RhSc7La8O24 in P-1, no. 2, (20-3) surface plane by r²SCAN -> specific surface energy 1.28 J/m^2
NbSeS in Pnnm by r²SCAN+rVV10 -> volume 21.0 Å³/atom